Calculated properties

| Compound | Symmetry | System | Theory | Remark | E$_{surf}$ [J/m^2] |
|---|---|---|---|---|---|
| CaNiSiGe2 | I4mm | (100) surface, 6.3 Å film | vdW-DF-cx | doubtful: it includes the strain energy of another functional's geometry | 1.09 |
| CdCo2F6 | P-31m | (10-10) surface, 4.5 Å film | HSE | - | 0.73 |
| KCNS | Pbcm | (010) surface, 9.9 Å film | r²SCAN | - | 0.21 |
| Ba$_2$InO$_3$Cl | P4/nmm | (100)-oriented surface, 10.5 Å thick film | GGA-PBEsol | - | 0.72 |
| Ba$_2$PbF$_6$ | Immm | (001)-oriented surface, 6.4 Å thick film | GGA-PBEsol | - | 0.48 |
| Zr$_4$C$_2$SbS | P-6m2 | (11-20)-oriented surface, 5.1 Å thick film | HSE | doubtful: it includes the strain energy of another functional's geometry | 2.04 |
| IrCo$_2$NiGa$_4$ | R-3m | (10-10)-oriented surface, 4.7 Å thick film | r²SCAN | - | 1.55 |
| Ga2AlAsSe3 | Cm | (010) surface, 9.7 Å film | r²SCAN | doubtful: the cell's symmetry or starting geometry may have kept it from a lower structure | 0.50 |
| Rh$_2$O$_3$(II) | - | (100)-oriented surface, 10.8 Å thick film | rev-vdW-DF2 | doubtful: it includes the strain energy of another functional's geometry | 1.78 |
| CuVO$_3$ | Cm | (010)-oriented surface, 9.4 Å thick film | LDA | doubtful: it includes the strain energy of another functional's geometry | 1.04 |
| VTaO$_4$ | P2$_1$/c | (010)-oriented surface, 4.7 Å thick film | HSE | - | 1.10 |
| V$_4$Au$_2$CN | P-3m1 | (10-10)-oriented surface, 7.6 Å thick film | r²SCAN | doubtful: the cells may be in different spin or electronic states, so their differences needn't come from the stated change | 2.48 |
| MgTiTa | P4/nmm | (110)-oriented surface, 6.9 Å thick film | GGA-PBEsol | - | 1.78 |
| MgNiO3 | Pnma | (100) surface, 7.7 Å film | GGA-PBEsol | - | 1.53 |
| sigma-Ni$_2$P$_2$O$_7$ | P2$_1$/c | (010)-oriented surface, 9.8 Å thick film | GGA-PBEsol | not the ground state | 0.63 |
| MgLaIr$_2$Ge$_2$ | P-3m1 | (10-10)-oriented surface, 15.0 Å thick film | GGA-PBEsol | - | 1.60 |